According to r2SCAN+rVV10, a vacuum-separated ZrO₂ (001) slab containing 6 cation planes and constructed from the non-centrosymmetric orthorhombic structure (space group Pca2_1) (polar axis c, with 2 NH3 taken up on each face per 27 Å² cell, faces named by its polarization as cut) (remark: not checked against measurements; the film left that phase as it relaxed, and what it became depends on the search; sensitive to the arrangement of H; the k-mesh can miss a band edge) has a surface ionization energy at the positive end of the polarization of 4.39 eV and an ionization potential of the negatively polarized surface of 4.39 eV.
According to HSE06 on r2SCAN+rVV10 geometries, an isolated slab with 5 metal-atom layers built from bulk P21/c HfO₂ in the (010) orientation (bare) (remark: this method missed its lab check; the k-mesh can miss a band edge) has an IE from the bulk valence band edge (two-face mean) of 8.99 eV.
At the r2SCAN+rVV10 level, a vacuum-separated Hf₀.₅Zr₀.₅O₂ (011) slab containing 8 cation planes and constructed from the non-centrosymmetric orthorhombic structure (space group Pca2_1) (polar axis c, Hf and Zr in alternate planes, 1×2 cell, with 3 × (OH⁻ added on the positive face and H⁺ added on the negative face) per 75 Å² cell) (remark: the same calculation in HSE06 missed its lab check; it may have no barrier to the lower form; sensitive to the arrangement of H; only metastable; the k-mesh can miss a band edge) shows an ionisation energy I from bulk E_v at the surface with positive bound charge of 6.53 eV and an ionisation potential from the bulk valence band maximum at the negatively polarised face of 6.72 eV.
At the one-shot HSE06 on r2SCAN+rVV10 orbitals and geometries level, a free-standing (111) film of 6 cation layers cut from polar orthorhombic (Pca21) ZrO2 (polar axis c, 1×2 cell, with 2 × (OH⁻ added on the positive face and H⁺ added on the negative face), doped with 2 Al for Zr and 1 O vacancy per 92 Å² cell, dopants in the outermost cation layer at the polarization's positive face) (remark: not checked against measurements; includes a lasting rearrangement of the host; sensitive to the arrangement of H; the k-mesh can miss a band edge) shows a surface ionization energy at the positive end of the polarization of 7.36 eV, an ionization potential of the negatively polarized surface of 7.03 eV, an electron affinity χ of the positively poled surface of 2.00 eV, an EA (negative polar face) of 1.68 eV and a calculated E_gap (counting any surface states) of 5.35 eV.